largely disordered AgRe electrode on amorphous ZrO2, interfacial oxygen 7 nm⁻²
functional: r²SCAN
remark: a learned potential made the glass; this method failed its lab check
EWF: 5.156 eV

largely disordered La electrode on amorphous ZrO2, interfacial oxygen 7 nm⁻²
functional: r²SCAN
remark: a learned potential made the glass; this method failed its lab check
EWF: 3.614 eV